1. tetragonal TaRhCu₂ (I-4m2, #119): HSE (remark: doubtful: it includes the strain energy of another functional's geometry) formation energy per atom -0.2 eV/atom
2. triclinic Mg₅ZnS₂Se₂Te₂ (P1, #1): rMS-RPBEl (remark: doubtful: it includes the strain energy of another functional's geometry) formation energy per atom -1.1 eV/atom
3. monoclinic Mn₄S₃Se (Cm, #8): PET-OMat-S (machine-learned potential) (remark: not the ground state) formation energy per atom -0.5 eV/atom
4. rhombohedral Ni₃InSn₂ (R32, #155): GGA-PBEsol formation energy per atom -0.2 eV/atom
5. monoclinic PdPtNi₂Te₈ (C2/m, #12): r2SCAN+D3(BJ) formation energy per atom -0.3 eV/atom
6. Cu2ZnIn2Se2S3 (Cm): GGA-PBEsol formation energy per atom -0.5 eV/atom
7. tetragonal Cs₄Li₄PoTe₃ (I4mm, #107): r²SCAN formation energy per atom -1.2 eV/atom
8. monoclinic Ge₃SnC₄ (Pm, #6): HSE formation energy per atom 1.0 eV/atom